Simulation summary

Calculations on Zr₂MnSb₃ [P4̄m2, No. 115] with r2SCAN yield a theoretical band gap of 0.00 eV.